LAK run on Co4Nb2NiW (Pmmm, #47) finished: electronic density of states near the Fermi level (within about 0.2 eV) = 0.752 states/eV per atom
EAM (force field) run on CoTa7 (Pm-3, #200), +0.75% biaxial strain parallel to (001) finished: mean atomic volume = 17.9 Å^3/atom